Computed values

- Ag₂Al₆AsP₃Te₄ (space group Fmm2): HSE06 average electron effective mass 0.39 m_e
- NiGa5 (space group I4/mcm), Cu substituting for Ni, 1 in 4: r2SCAN a-axis lattice constant 6.286 Å, lattice parameter c 9.684 Å, average nearest-neighbor distance at the 10-coordinate dopant site 2.609 Å, relative change in volume per atom 1.367 %
- HfZr₄C₄N (space group I4/mmm): PBEsol D(E) averaged from about 0.2 eV below to about 0.2 eV above EF 0.169 states/eV per atom, isotropic shear modulus μ (Hill approximation) 184.8 GPa, E_VRH 443.2 GPa, elastic stiffness coefficient c11 481.5 GPa, elastic stiffness coefficient c12 149.4 GPa, elastic stiffness coefficient c13 107.0 GPa
- Ag₂SnSe₂Te (space group Cm), Bi-for-Te substitution, 1 out of 6: SevenNet-l3i5 (machine-learned potential) substitutional energy 0.5 eV
- Ga₅Al₃AsSb₇ (space group Pmm2), Cd-for-Al substitution (site 2 of 3), 1 out of 6: LAK (remark: doubtful: it includes the strain energy of another functional's geometry) substitutional energy 0.8 eV
- ScPtAgIn, thin (110)-oriented layer, thickness ≈ 12 Å, Au substituted for the outermost Ag: r2SCAN E_vac − EF 4.2 eV
- Al₂SnSi₃O₁₁ (space group P1): rev-vdW-DF2 average electron effective mass 0.70 m_e
- MgVCo₂ (space group P4/mmm), (110) surface plane, 6.1 Å slab: PBEsol net spin moment 0.0 μB per atom
- BaGa2Si2 (space group Cmcm), neutral O interstitial, 30-atom cell, from the pure elements: HSE06 (remark: doubtful: it includes the strain energy of another functional's geometry) defect formation enthalpy ΔHf -3.4 eV
- Nb₂PtNi (space group I4/mmm): r2SCAN D(E) averaged from about 0.4 eV below to about 0.4 eV above EF 0.704 states/eV per atom
- ordered PbS₀.₇₅Te₀.₂₅ (space group Pm), neutral Te on the S site (site 1 of 3), relative to the pure elements, supercell of 32 atoms: HSE06 (remark: doubtful: it includes the strain energy of another functional's geometry) defect formation enthalpy ΔHf 0.3 eV
- TaWC₂ (space group P-6m2), (11-20) surface plane, 7.4 Å slab: r2SCAN+SOC E_vac − EF 4.5 eV